* CaSrGe (No. 157): r²SCAN+D3(BJ)-ATM theoretical energy of the lowest unoccupied state relative to the highest occupied state 0.037 eV
* Zn2CaP2 (No. 164), neutral Zn vacancy defect (Vac(Zn)), 30 atoms per supercell: DFT (r2SCAN) mean radial displacement of the defect's first coordination shell (positive outward) 0.023 Å, largest displacement of a host atom 0.136 Å